DFT results

| crystal | case | functional | remark | O 1s BE shift (initial state only) vs. mean O BE of the defect-free film [eV] | initial-state chemical shift of the O 1s XPS binding energy from the same atom's defect-free value [eV] |
|---|---|---|---|---|---|
| amorphous In-Ga oxide (In:Ga = 1:1) | O atom (bonded to 3 Ga; 2.59 Å from the defect) at interstitial H (charge -1; as a hydroxyl; nearest metals Ga at 2.4 Å, In at 2.5 Å, In at 2.6 Å, Ga at 2.6 Å and Ga at 2.8 Å) | r2SCAN meta-GGA | not checked against measurements; a learned potential made the glass; it may ionize in a larger cell; metals trap two of the electrons, and in HSE06 such forms are almost never as stable as charge +1; includes a lasting rearrangement of the glass; without the cell's charged background, about 0.2 eV higher per unit of positive charge; with the core hole its sign may differ | 0.34 | -0.06 |
| amorphous oxide of In and Zn in the atomic ratio 1:1 | O atom (bonded to 2 In and 2 Zn; 2.39 Å from the defect) at an O vacancy with one H 4.2 Å away (charge +1; as H on metal; the missing O was bonded to 3 In and 1 Zn; the metals nearest to the vacant site are In at 2.0 Å, In at 2.3 Å, In at 2.5 Å, Zn at 2.6 Å and Zn at 2.6 Å) | r2SCAN meta-GGA | not checked against measurements; a learned potential made the glass; without the cell's charged background, about 0.2 eV higher per unit of positive charge; with the core hole its sign may differ | 0.37 | 0.20 |
| amorphous oxide of Ga and Zn in the atomic ratio 1:1 | O atom (bonded to 2 Ga and 1 Zn; to 2 Ga and 2 Zn without the defect; 2.52 Å from the defect) at interstitial H (charge -1; as H on metal; nearest metals Zn at 1.6 Å, Zn at 2.2 Å, Zn at 2.4 Å, Zn at 2.8 Å and Ga at 2.8 Å) | r2SCAN meta-GGA | not checked against measurements; a learned potential made the glass; usually not the lowest form at this charge; includes a lasting rearrangement of the glass; without the cell's charged background, about 0.2 eV higher per unit of positive charge; with the core hole its sign may differ | 0.10 | -0.51 |
| amorphous In-Zn oxide (In:Zn = 1:2) | O atom (bonded to 2 In and 2 Zn; 2.57 Å from the defect) at interstitial H (charge -1; as a hydroxyl; nearest metals Zn at 2.5 Å, Zn at 2.6 Å, Zn at 2.6 Å, In at 2.7 Å and In at 2.7 Å) | r2SCAN meta-GGA | not checked against measurements; a learned potential made the glass; it may ionize in a larger cell; metals trap two of the electrons, and in HSE06 such forms are almost never as stable as charge +1; includes a lasting rearrangement of the glass; without the cell's charged background, about 0.2 eV higher per unit of positive charge; with the core hole its sign may differ | 0.30 | -0.04 |